Computed values

Formula, Space group, Method, Remark, Effective mass of electrons [mₑ]
Sr2AuN, R3m, DFT (PBEsol), doubtful, 0.21
rhombohedral B3Al4P3As4, R3m, DFT (r2SCAN), doubtful, 0.32
rhombohedral ZnReO3, R-3, hybrid DFT (HSE06), -, 1.28
triclinic ordered YAl0.5In0.5Br4, P-1, r2SCAN+rVV10, doubtful, 1.03
Al6PAs5, C222, DFT (r2SCAN), -, 0.31
monoclinic Mg3Zn3S2Te3Se, Cm, DFT (r2SCAN), -, 0.20
InAlPSb, P-4m2, SCAN, -, 0.08
Mg2Si2P3Bi, C2, MS1, -, 0.32
BeCdSi2P4, I-4, DFT (PBEsol), -, 0.34
BaNaAuF6, C2, r2SCAN-L, doubtful, 9.07
tetragonal Ba4Hf3PbO12, P4/mmm, mBJ, -, 0.55
triclinic ordered MgAgGaSe1.5S1.5, P1, DFT (PBEsol), -, 0.13
Ba2SrMgZn2Se6, C2/m, WC, -, 0.41
monoclinic In2GeI4, C2/m, BEEF-vdW, -, 0.20
triclinic WTeCl4, P-1, rev-vdW-DF2, doubtful, 2.23
monoclinic Rb2SnZn2Te4, C2/m, hybrid DFT (HSE06), doubtful, 0.39